[r2SCAN+rVV10] amorphous SiO2 with 4.1 OH per nm², inhibitor layer of chlorotrimethylsilane (bound by SiMe3Cl + H* → SiC3H9* + HCl), 1.45 nm² cell, 0.7 molecules per nm² (remark: one patch of a glass that a learned potential made; the slab has a lower form; this layer may not form): slab highest occupied molecular orbital (HOMO) energy, E − E_vac = -7.61 eV, E_LUMO of the slab relative to E_vac = -1.81 eV